crystal  space group  functional  remark  result
Al3PAs2  C2  DFT (PBEsol)  -  direction-averaged hole mass mh (harmonic mean) 0.269 m_0; shear modulus (VRH average) 41.55 GPa; VRH Young's modulus 105.6 GPa; Poisson's ratio (Voigt–Reuss–Hill average) 0.271; empirical-model Hv 6.273 GPa
Ti3Br2Cl4  P1  DFT (LDA)  doubtful  direction-averaged hole mass mh (harmonic mean) 0.911 m_0